| Formula | Symmetry | Case | Theory | Remark | Result |
|---|---|---|---|---|---|
| amorphous mixed oxide of indium, gallium and zinc in the atomic proportions 2:3:1 | - | In atom (with a share of the trapped electrons; neighbours O at 2.12, 2.19, 2.21 and 2.49 Å; nearest metal In at 2.70 Å; 3.76 Å from the defect) at interstitial H (charge -1; as a hydroxyl; nearest metals Ga at 2.4 Å, Ga at 2.5 Å, In at 2.6 Å, Ga at 2.8 Å and In at 3.2 Å) | DFT (r2SCAN) | a learned potential made the glass; the structure isn't a minimum in HSE06; metals trap two of the electrons, and in HSE06 such forms are almost never as stable as charge +1 | gain of s electrons in the atom's sphere (relative to the same atom without the defect) 0.13 |
| oxygen vacancy near the interface of (110)-oriented GaAs with HfO$_2$ | - | 0.8 Å into the amorphous HfO2 from interface 1, the upper (110) face of GaAs against HfO2, at a site bonded to 1 Ga + 2 Hf | hybrid DFT (HSE06) | one site in one model; this method missed its lab check | isotropic Ga-69 hyperfine coupling of the atom with the most spin (charge state -1) -253.3 MHz |
| beta-Si3N4 | P63/m | vanadium (V, which isn't a vacancy) on Si's site, charge 0, spin 1/2, about Cs symmetry, nucleus: Si with 4 N at 1.72 to 1.73 Å, 3.08 Å from the atom with the most spin | DD-PBE0 on HSE06 geometries | - | net spin on the atom (in its Voronoi cell) 0.003 electrons |
| amorphous In-Ga oxide (In:Ga = 3:1) | - | Ga atom (bonded to 4 O; 3.81 Å from the defect) at an O vacancy (charge +2; the missing O was bonded to 3 In and 1 Ga; nearest metals In at 2.2 Å, Ga at 2.2 Å, In at 2.3 Å, In at 2.5 Å and In at 3.3 Å) | DFT (r2SCAN) | not checked against measurements; a learned potential made the glass; the structure isn't a minimum in HSE06; without the cell's charged background, about 0.2 eV higher per unit of positive charge; with the core hole its sign may differ | initial-state Ga 1s binding-energy shift (relative to its element's mean in the defect-free film) -0.06 eV; initial-state Ga 1s binding-energy shift (relative to the same atom without the defect) 0.00 eV |
| the gas-phase reaction Rh(iPr-amd)(CO)2 → Rh(iPr-amd)(CO) + CO | - | iPr-amd: N,N'-diisopropylacetamidinato | a collision-limit estimate on ωB97M(2)//PBE0-D3(BJ) | not checked against measurements | log10 of an upper bound on the high-pressure rate constant in s⁻¹ (300 °C) -2.0; log10 of an upper bound on the high-pressure rate constant in s⁻¹ (400 °C) 1.1 |
| Mg$_2$Pd | Fd$\bar{3}$m, cubic | relaxed using the r2SCAN functional | LAK | - | product ρλ of resistivity and mean free path (constant mean free path) 16.7 ×10⁻¹⁶ Ω m² |
| W(110) with its terrace covered by 3.5 Br per nm² | - | etch step *WBr4 + *Br → WBr5(g) (the W is an adatom, and takes Br from the terrace), simulation cell with a 1.13 nm² cross-section parallel to the surface | r2SCAN+rVV10 | a structure isn't fully relaxed; other bonds change too; the saddle may be that of another motion | Bader charge of the reacting Br atom at the transition state -0.47 e |
| amorphous In-Ga oxide (In:Ga = 1:2) | - | Ga atom (neighbours O at 1.81, 1.84, 1.85 and 1.89 Å; nearest metal Ga at 2.91 Å), defect-free, quenched sample 4 | HSE06 ΔSCF on r2SCAN geometries | not checked against measurements; a learned potential made the glass | core-level Ga 2p binding-energy shift (relative to its element's mean in the defect-free film) -0.24 eV |
| [WF$_4$(OH)$_2$]²⁻(aq) | - | octahedral triplet, two unpaired electrons | ωB97M-V/SMD//B3LYP-D4 with no outer waters | - | lowest Wiberg bond order from W to F 0.46; highest Wiberg bond order from W to F 0.49; Wiberg bond order from W to hydroxide 0.72 |
| SiC (polytype 3C, space group F-43m, dopant Tl, C-site dopant occupancy 6.25%, concentration 3.0×10²¹ cm⁻³) | - | periodic impurity array (q = 0), undoped r2SCAN latt. params., site sym. -43m | DFT (r2SCAN) | not checked against measurements | mean nearest-neighbor distance of Tl 2.307 Å; displacement of Tl from the lattice site 0.00 Å; mean nearest-neighbor distance of the replaced atom in the undoped host 1.887 Å |
| Ta2N | P-31m | interstitial B, another low site, B takes a site of N and pushes that atom out, B next to 6 Ta and 1 N, host N displaced off the lattice sites, 0.13 Å from the nearest ideal N site | RPBE on rescaled r2SCAN geometries | not checked against measurements; the lowest interstitial has a host atom off its site, which may take a high barrier to reach | relative energy (above r2SCAN's most stable site, which has B next to 6 Ta, host N displaced off the lattice sites; without zero-point energy) 0.07 eV |
| C | Fd-3m | Ge on C's site next to interstitial C, in its lowest form at each charge | hybrid DFT (HSE06) | - | change in formation energy at a hydrostatic volume change of -1.5% (charge -1, Fermi level at the valence band top) 940 meV; change in formation energy at a hydrostatic volume change of +1.5% (charge -1, Fermi level at the valence band top) -917 meV; change in formation energy at -2% biaxial strain in the (001) plane in the most favourable orientation (charge -1, Fermi level at the valence band top) 1206 meV; change in formation energy at +2% biaxial strain in the (001) plane in the most favourable orientation (charge -1, Fermi level at the valence band top) -2806 meV; change in formation energy at -1% strain under uniaxial stress along [110] in the most favourable orientation (charge -1, Fermi level at the valence band top) 225 meV; change in formation energy at +1% strain under uniaxial stress along [110] in the most favourable orientation (charge -1, Fermi level at the valence band top) -768 meV |
| intermediate in the aqueous cleavage of the Si-O bond of Si(CH3)2-O in the ring Si(CH3)2O(SiH2O) (a cluster model of a low-k organosilicate) by HF | - | 3 further explicit waters, etchant at 1 mol/L, associative path; at this point: adduct | ωB97M-V/SMD//B3LYP-D4 | a structure keeps a stray imaginary mode | Si-O Wiberg bond order (bond to the leaving group) 0.61; intrinsic atomic orbital charge on the central Si 1.69 e; intrinsic atomic orbital charge on the leaving O -0.98 e; Si-F Wiberg bond order (new bond) 0.45 |
| GaN(0001), with three Cl for every four top Ga atoms | - | ligand transfer Cl* + Zn(C2H5)2 → C2H5* + ZnCl(C2H5), which hands C2H5 to a top Ga atom (originally bonded to 3 N and 2 Cl), 1.05 nm² cell | RPBE//r2SCAN+rVV10 | not checked against measurements; other bonds change too; the polar slab has an unscreened field | reaction energy (from the separated reactants to the separated products) -0.02 eV; desorption energy of the gaseous product -1.20 eV |
| Sb4 cluster adsorbed on clean TaC(100) | - | lowest-energy structure found, unreacted with the surface | r2SCAN+rVV10 | this method missed its lab check | binding energy per atom against isolated adatoms (positive if bound) -0.29 eV; energy to detach one atom as an isolated adatom -0.26 eV; binding energy per atom against free atoms (positive if bound) 3.08 eV; energy to split into adsorbed clusters of 2 and 2 atoms 1.03 eV |
| the reaction Al(CH3)I2* → Al(CH3)I* + I* on Mo(110) | - | - | harmonic transition-state theory on RPBE//rev-vdW-DF2 | - | log10 of the reaction probability per collision from the gas (300 °C) 0.0 |
| (111) face of bare iridium | - | ordered monolayer of the phosphonic acid C6H2F5O3P (R-PO(OH)2 → RPO3H* + ½ H2, R = pentafluorophenyl), areal density 3.14 nm⁻², 2-molecule supercell | optB88-vdW on rev-vdW-DF2 geometries | not checked against measurements; a thicker slab probably binds a little more strongly | reaction energy per molecule (from the uncoated surface and the gas, negative if favourable) -1.83 eV |
| hydrogenated amorphous SiC with 42 atomic percent hydrogen (simulated as Si$_{40}$C$_{44}$H$_{60}$) | - | reaction Si-CH3 + CH3OH → Si-OCH3 + CH4 of one molecule with one Si-CH3 bond, at one 1.87 Å bond picked for a low transition state, with the attacked Si bonded to 1 H and 3 C, and the leaving C to 3 H and 1 Si at angles of 107°, 112° and 114° to the bond, with the molecule beside it, before it reacts | r2SCAN+rVV10 | the glass is a bond-switching model | distance from the attacked Si to the leaving C 1.86 Å; distance from the attacked Si to the molecule's O 3.73 Å; distance from the molecule's O to the transferred H 0.97 Å; distance from the leaving C to the transferred H 3.31 Å |
| GeSe$_2$ in the amorphous state | - | reaction Ge-Se + H2 → Ge-H + H-Se of one molecule with one Ge-Se bond, one site chosen for a low-lying TS, d(Ge–Se) = 2.53 Å, ∠Ge–Se–Ge = 89°, 3 Se on the attacked Ge, 2 Ge on the leaving Se | PBE0-D3(BJ) on r2SCAN+rVV10 geometries | a learned potential made the glass | theoretical gap of the cell at Γ (before the molecule comes) 2.39 eV; theoretical gap of the cell at Γ (with the molecule beside it, before it reacts) 2.40 eV; theoretical gap of the cell at Γ (at the transition state) 2.53 eV; theoretical gap of the cell at Γ (in the product) 2.31 eV |
| clean (111) surface of copper | - | Cl atom (bonded to Al; Cl-Al 2.18 Å) of intact adsorbed Al2Cl6, adsorbate coverage of 1.14 per nm² | r2SCAN ΔSCF on r2SCAN+rVV10 geometries | its lab check passed, but had no case like this; partly dissociated, with a bond stretched by over 18%; at best metastable, as a reacted form is lower | core-level Cl 2p3/2 binding energy (from the Fermi level, calibrated to one measured line) 198.43 eV |
| rhombohedral lanthanum aluminate | - | calcium at the lanthanum position adjacent to hydrogen in an interstitial position, charge 0, C1 symmetry, atom: the defect's H, with 1 O, 1 Ca and 1 La as neighbours | DFT (r2SCAN) | - | distance H···O (to the nearest acceptor that the O-H faces) 1.69 Å; distance O···O (to the nearest acceptor that the O-H faces) 2.54 Å; angle O-H···O (to the nearest acceptor that the O-H faces) 141 degrees |
| reaction Si2H6* → 2 SiH3* on Ni/Si-terminated NiSi(010) (axes b < a < c) | - | - | harmonic transition-state theory on optB88-vdW//rev-vdW-DF2 | the same calculation in rev-vdW-DF2 missed its lab check on barriers | log10 of the reaction probability per collision from the gas (300 °C) 0.0 |
| the reaction H2* → 2 H* on Ru(10-15) precovered with 2.4 Me-amd per nm² | - | 1.69 nm² cell, Me-amd: N,N'-dimethylacetamidinate | harmonic transition-state theory on optB88-vdW//rev-vdW-DF2 | the same calculation in rev-vdW-DF2 missed its lab check on clean surfaces' barriers | log10 of the backward rate constant in s⁻¹ (300 °C, per site at unit coverages) 4.1 |
| α-Al$_2$O$_3$(0001) (hydroxylated, bridging OH: 15.3 nm⁻²) | - | band of the symmetric Mo-F stretch of F bonded to Mo (one mode per cell) at the reacting site after the step O-H* + O-MoF5* → (O)2MoF4* + HF (earlier: MoF6 binds at O-H and loses F as HF), cell covering 1.4 square nanometres | DFT-PBEsol | not checked against measurements; the product may have lower forms; less sure, as it couples to atoms that were held | infrared intensity (per cell, field normal to the surface) 41 km/mol |
| amorphous SiCN:H with a hydrogen content of 21 at.% (simulation cell Si$_{46}$N$_{32}$C$_{26}$H$_{28}$) | - | one NH3 molecule, at one cell's bottleneck, in a ring of 7 Si, 2 C and 5 N atoms, centred 1.33 Å from the nearest atom of the undisturbed glass, closest contact H to H 1.70 Å, at the transition state | r2SCAN+rVV10 | the glass is a bond-switching model; bonds of the glass change; for the intact gas, which may also react with the glass; counted from a lower form of the glass; a lower path may be missing | harmonic wavenumber of the guest with the glass held still (highest mode) 3630 cm-1; harmonic wavenumber of the guest with the glass held still (2nd highest mode) 3500 cm-1; harmonic wavenumber of the guest with the glass held still (3rd highest mode) 3400 cm-1; harmonic wavenumber of the guest with the glass held still (4th highest mode) 1640 cm-1; harmonic wavenumber of the guest with the glass held still (5th highest mode) 1620 cm-1; harmonic wavenumber of the guest with the glass held still (6th highest mode) 1140 cm-1 |
| monoclinic (P21/c) Hf0.5Zr0.5O2 with Ho on 18.8% of the cation sites and compensating vacancies on 4.69% of the O sites | - | stress-free, one quasi-random Hf13Zr13Ho6O61 cell | HSE06 on r2SCAN+rVV10 geometries | not checked against measurements; the polar phase is strongly distorted; a more distorted form of the stress-free polar phase is lower | energy relative to the polar Pca21 phase -34.0 meV per formula unit |
| BP (F-43m) with O on 3.12% of the P sites (1.3×10²¹ cm⁻³) | - | periodic array of neutral dopants, at the undoped r2SCAN lattice, site symmetry 3m, no spin-orbit coupling | HSE06 on r2SCAN geometries | not checked against measurements | theoretical mean energy of the majority-spin impurity band in the gap (above the valence band edge) 0.76 eV; theoretical bottom of the majority-spin impurity band in the gap (above the valence band edge) 0.62 eV; theoretical top of the majority-spin impurity band in the gap (above the valence band edge) 0.81 eV; filling of the majority-spin impurity band in the gap 100 %; share on O of the majority-spin impurity band in the gap 6 %; share on O's neighbors of the majority-spin impurity band in the gap 43 % |
| monoclinic zirconia | - | lanthanum at the zirconium position adjacent to hydrogen in an interstitial position, charge +1, spin 1/2, about C1 symmetry, nucleus: H with 1 O at 0.98 Å, 1 Zr at 2.34 Å and 1 La at 2.86 Å, part of the defect, 3.98 Å from the atom with the most spin | hybrid DFT (HSE06) | a lower, rearranged state exists | isotropic ¹H hyperfine coupling a -0.02 MHz; axial ¹H hyperfine coupling b (A∥ = a + 2b) 0.86 MHz; net spin on the atom (in its Voronoi cell) 0.000 electrons |
| the aqueous conversion of [Au(C2H3N3)2(H2O)2]³⁺ (square planar, singlet, ligand bound by 2 ring N, protonated at ring N ×2) to [Au(C2H3N3)(C2H4N3)(OH)(H2O)]³⁺ (square planar, singlet, ligand bound by 2 ring N, protonated at ring N ×3) | - | balanced by liquid water; ligand, in any protonation state: 1,2,4-triazole | PBE0-D3(BJ)/SMD//B3LYP-D4 with no outer waters | not checked against measurements | standard Gibbs energy change at 25 °C -1.8 kJ/mol |
| antiparallel bilayer CdCl$_2$ sliding from AbC AcB to AbC BaC stacking | - | stacking written from the bottom layer up, anion sites capitalized | optB86b-vdW | not checked against measurements | energy of a shear domain wall (Frenkel-Kontorova model) 0.394 eV/nm; energy of a tensile domain wall (Frenkel-Kontorova model) 0.679 eV/nm; width of a tensile domain wall (Frenkel-Kontorova model) 4.62 nm |
| Li+Hf co-substituted rocksalt AlN (cation-site fractions: 4.17% Li, 8.33% Hf) | - | zero external stress, random alloy modelled by one Al$_{42}$Hf$_4$Li$_2$N$_{48}$ SQS | DFT-PBEsol | not checked against measurements | lattice constant a 4.112 Å |
| LaCu2Si2 | I4/mmm | - | r2SCAN + Boltzmann transport | this method missed its lab check | phonon-limited resistivity at 373 K (along a) 17.0 μΩ cm; phonon-limited resistivity at 373 K (along c) 15.9 μΩ cm; phonon-limited resistivity at 373 K (averaged over directions) 16.6 μΩ cm |